With r²SCAN, we obtain for monoclinic IrLi$_{2}$Se$_{5}$Te [P2$_{1}$/c, monoclinic] a magnetic moment of 0.00 μB per atom. Calculations on orthorhombic B$_{2}$FeHf [Pnma, orthorhombic] with r²SCAN yield a magnetic moment of 0.00 μB per atom. With r2SCAN+rVV10, we obtain for orthorhombic AsO$_{6}$Sc$_{3}$ [Pbca, orthorhombic] a magnetic moment of 0.00 μB per atom. Calculations on InNbWN4 [Cc] with r²SCAN yield a magnetic moment of 0.00 μB per atom. Calculations on rhombohedral Al$_{8}$IrRh$_{7}$ [R3m, rhombohedral] with r²SCAN yield a magnetic moment of 0.00 μB per atom. With HSEsol, we obtain for rhombohedral HgNi$_{3}$O$_{8}$Sb [R$\bar{3}$m, rhombohedral] (remark: the magnetic order is undecided) a magnetic moment of 0.08 μB per atom. Calculations on orthorhombic PtS$_{4}$Sc$_{2}$ [Immm, orthorhombic] with r2SCAN+rVV10 yield a magnetic moment of 0.00 μB per atom. With r²SCAN, we obtain for LiFe2Ge [Pmmn] a magnetic moment of 0.00 μB per atom. Calculations on monoclinic BiGeO$_{7}$Ru [P2$_{1}$, monoclinic] with r2SCAN+rVV10 yield a magnetic moment of 0.00 μB per atom. With r2SCAN+U, we obtain for Ni2InAlO5 [P21/m] a magnetic moment of 0.00 μB per atom. Calculations on tetragonal CoS$_{4}$ScV [I$\bar{4}$2d, tetragonal] with r2SCAN+rVV10 yield a magnetic moment of 0.14 μB per atom. With r2SCAN+U+rVV10, we obtain for cubic F$_{18}$Fe$_{4}$Mn$_{3}$ [I$\bar{4}$3m, cubic] a magnetic moment of 0.20 μB per atom. With r²SCAN, we obtain for TiVPt2 [I4/mmm] a magnetic moment of 0.00 μB per atom. Calculations on HgBH3Te [Pnma] with r2SCAN+rVV10 yield a magnetic moment of 0.00 μB per atom. With r2SCAN+rVV10, we obtain for tetragonal Sb$_{5}$Sn$_{3}$Ti [P4/m, tetragonal] (remark: the magnetic order is undecided) a magnetic moment of 0.02 μB per atom. With r2SCAN+U, we obtain for orthorhombic CoNiO$_{4}$Y [Pmmn, orthorhombic] a magnetic moment of 0.00 μB per atom. Calculations on Ba3ScRhBi4 [I212121] with r²SCAN yield a magnetic moment of 0.00 μB per atom. Calculations on RuCeB4 [P4/mmm] with r²SCAN yield a magnetic moment of 0.00 μB per atom. Calculations on orthorhombic Mn$_{2}$NiSi$_{3}$ [P2$_{1}$2$_{1}$2$_{1}$, orthorhombic] with r²SCAN yield a magnetic moment of 0.00 μB per atom. Calculations on cubic FeK$_{4}$Te$_{3}$ [P2$_{1}$3, cubic] with r²SCAN yield a magnetic moment of 0.00 μB per atom. With r²SCAN, we obtain for tetragonal Co$_{18}$H$_{24}$Nd$_{13}$ [P4/mmm, tetragonal] (remark: 4f moments left out; the magnetic order is undecided) a magnetic moment of 0.60 μB per atom. Calculations on cubic MoV [Pm$\bar{3}$m, cubic] with r²SCAN yield a magnetic moment of 0.00 μB per atom. Calculations on CaZrSe3 [P2/m] with r2SCAN+rVV10 yield a magnetic moment of 0.00 μB per atom. Calculations on LiYMn3O8 [Cm] with r2SCAN+U (remark: the magnetic order is undecided) yield a magnetic moment of 0.69 μB per atom. With r²SCAN, we obtain for orthorhombic La$_{3}$PtRh$_{2}$ [Cmcm, orthorhombic] a magnetic moment of 0.00 μB per atom. Calculations on tetragonal O$_{7}$Ru$_{2}$Si [I$\bar{4}$m2, tetragonal] with r2SCAN+rVV10 yield a magnetic moment of 0.00 μB per atom. Calculations on hexagonal Nb$_{2}$S$_{2}$Se [P6$_{3}$22, hexagonal] with r2SCAN+rVV10 yield a magnetic moment of 0.00 μB per atom. Calculations on monoclinic FeGaGe$_{2}$ [C2/m, monoclinic] with r²SCAN (remark: the magnetic order is undecided) yield a magnetic moment of 0.00 μB per atom. Calculations on orthorhombic Al$_{3}$InN$_{4}$ [Pmn2$_{1}$, orthorhombic] with r²SCAN yield a magnetic moment of 0.00 μB per atom. With r2SCAN+rVV10, we obtain for monoclinic AuBiSeTe [Cm, monoclinic] a magnetic moment of 0.00 μB per atom. With r²SCAN, we obtain for monoclinic BY$_{7}$ [P2$_{1}$, monoclinic] a magnetic moment of 0.50 μB per atom. With r²SCAN, we obtain for cubic PbPd$_{3}$ [Pm$\bar{3}$m, cubic] a magnetic moment of 0.00 μB per atom.